Calculated properties

| Crystal | Space group | Functional | Colour CIELAB (L*) | Colour CIELAB (a*) | Colour CIELAB (b*) | Colour CIELAB (C*) |
|---|---|---|---|---|---|---|
| YbNi4Au | F-43m | r2SCAN | 84 | -1 | 4 | 4 |
| SrRh2 | P63/mmc | r2SCAN | 80 | 1 | 2 | 2 |
| ScPdAs | P63mc | r2SCAN | 74 | 0.00 | -2 | 2 |
| TmH3 | P-3c1 | r2SCAN | 58 | 0.00 | -4 | 4 |